Computed values

compound & system & method & remark & desorption energy (E_des) of the etch product [eV] \\
\hline
fluorinated α-phase Al2O3(0001) with 15.3 F per square nanometre & reaction Al(C2H5)3* → Al vacancy + Al(C2H5)3(g) at a top Al atom (originally bonded to 3 O and 3 F), 1.37 nm² surface cell & r2SCAN+rVV10 & not checked against measurements & 0.96 \\
bare (111) facet of CuO & reaction Cu(acac)2* + 2 H* (on O) → Cu vacancy holding 2 H + Cu(acac)2(g) at a top Cu atom (originally bonded to 3 O), 1.39 nm² surface cell & HSE06-D3(BJ)//r2SCAN+rVV10 & not checked against measurements; a state may be metastable; another spin state is close in energy; crowded by its periodic images; r2SCAN+rVV10 distorts this crystal's cell & 2.92 \\